DFT results

LiAgPb2Cl6 (R3), S substituting for Cl (site 2 of 2), 1 in 18
functional: PBEsol+SOC
total magnetization of the cell: 0.999 μB
max. atomic spin moment ms: 0.258 μB
maximum absolute site-resolved orbital moment m_orb: 0.043 μB

InGa5Sb6 (P3m1), neutral vacancy on the gallium sublattice (V_Ga) (site 5 of 5), periodic cell with 36 atoms
functional: r2SCAN+D4
remark: doubtful: the moment doesn't fit the electron count, so bands are partly filled on this k-mesh
total magnetization of the cell: 0.589 μB
max. atomic spin moment ms: 0.077 μB